Calculated properties

## baddeleyite (ZrO2), La_Zr center, 0 charge state, S = 1/2, symmetry close to C1
HSE06 results
remark: a lower, rearranged state exists
net spin magnetization summed over all La sites: 0.02 electrons
net spin magnetization summed over all O sites: 1.01 electrons
net spin magnetization summed over all Zr sites: -0.03 electrons

## hexagonal La2O3 in P-3m1, vacancy of O, charge -1, spin 1/2, on the O site with 6 La at a mean 2.73 Å, about C3v symmetry
DD-PBE0 on HSE06 geometries results
remark: this charge is never the stable one; the defect's images may have set the spin's place
net spin magnetization summed over all La sites: 0.53 electrons
net spin magnetization summed over all O sites: 0.47 electrons